DFT results

## orthorhombic Ba<sub>3</sub>Zn<sub>4</sub>Ge<sub>4</sub> (Immm)
DFT (r2SCAN) results
shear modulus G: 35.6 GPa
modulus of elasticity: 86.5 GPa
negative ratio of transverse to axial strain: 0.21
mass density: 5.89 g/cm^3
bulk modulus: 49.7 GPa
A<sub>U</sub>: 0.20

## orthorhombic La<sub>3</sub>NiPd<sub>3</sub> (Imm2)
DFT (r2SCAN) results
electric field gradient V<sub>zz</sub> at Ni: 5.61 ×10²¹ V/m²
asymmetry parameter of the electric field gradient at Ni: 0.66
Ni quadrupolar coupling constant C<sub>Q</sub> (absolute value): 22.0 MHz
frequency of the uppermost Ni NQR line: 11.7 MHz

## monoclinic Ag<sub>3</sub>Sc<sub>2</sub>SnSe<sub>6</sub> (C2/m)
DFT (r2SCAN) results
cell volume per atom: 22.5 Å^3/atom

## CaCr6S8 (R-3)
DFT (r2SCAN) results
cell volume per atom: 18.3 Å^3/atom